{"formula": "initially bare Rh(100), after adsorbing 10.5 Cl per nm²", "case": "1.15 nm² cell", "xc": "r2SCAN+rVV10", "remark": "from a provisional projection; its electronic state is in doubt; r2SCAN+rVV10's magnetism here may be an artefact", "mean ICOHP of the intact back bonds to Rh before the modification (surface Rh bonded to 2 Cl of the added atoms) [eV]": -1.33, "mean ICOHP of the intact back bonds to Rh after the modification (surface Rh bonded to 2 Cl of the added atoms) [eV]": -1.17}